Computed values

Ta3Nb5N8 in P3m1, biaxially strained by -1.6% in the (0001) plane | DFT (r2SCAN) | strain component in the direction normal to (0001) 0.580 %